Calculated properties

[PBE] ordered Ge0.5Si0.5O2(100) surface (P2_1), 13.2 Å film: electron affinity = 5.9 eV